Computed values

compound & space group & system & functional & surface energy σ [J m⁻²] \\
\hline
Ca23CrSn4O32 & P2/m & (010) surface & r2SCAN & 0.79 \\
Cs3TeF & Pm-3m & (100) surface & r2SCAN+rVV10 & 0.34 \\
D022 VAl3 & I4/mmm & (111) surface & r2SCAN & 1.95 \\
LuRuO4 & P21/c & (010) surface & r2SCAN & 1.29 \\